First-principles data

crystal  symmetry  case  method  remark  result
CaF2  Fm-3m  Hf on Ca's site  DD-RSH-CAM  -  d_min(Hf–F), q = -1 2.11 Å; Hf displacement from the ideal lattice site, charge state -1 0.45 Å; d_min(Hf–F), q = -2 2.29 Å; Hf displacement from the ideal lattice site, charge state -2 0.38 Å; d_min(Hf–F), q = -3 2.32 Å; Hf displacement from the ideal lattice site, charge state -3 0.33 Å
gaseous ReH3  -  name: rhenium trihydride  ωB97M-V//ωB97X-D3(BJ)  not checked against measurements; a ground state's spin is unsure  vertical ionisation energy (VIE) 9.00 eV; AIE 7.71 eV; vertical EA 1.49 eV
reaction Al(dmap)I2* → Al(dmap)I* + I* on Al/Ni-terminated NiAl(110)  -  dmap: 1-dimethylamino-2-propoxide  rev-vdW-DF2  this method missed its lab check; a bond is so stretched that an adsorbate may be little more than its pieces; the barrier may be far too high, as the path may not begin at the reactant's lowest pose; the path may not begin at the reactant's pose; no saddle was found on the path  ΔE_max of the proposed path vs. adsorbed reactant 0.71 eV
hydroxylated (101) surface of α-cristobalite SiO2, 4.9 OH nm⁻², all single silanols  -  reaction O-MoCl4* + N2H4 → O-MoCl3(NHNH2)* + HCl (co-reactant's ligand exchange; following O-H* + MoCl5 → O-MoCl4* + HCl; the grafted Mo is bonded to one O of the surface), 1.63 nm² cell  HSE06-D3(BJ)//r2SCAN+rVV10 with a ωB97M-V cluster correction  not checked against measurements  adsorption energy prior to reaction, negative for binding -1.67 eV